RuOsSi3 (ruthenium osmium silicide) in Pbcn, No. 60 by r2SCAN meta-GGA -> net magnetization 0.00 μB per atom
nickelous oxide (NiO) in I4/m, No. 87 by r2SCAN+U -> net magnetization 0.00 μB per atom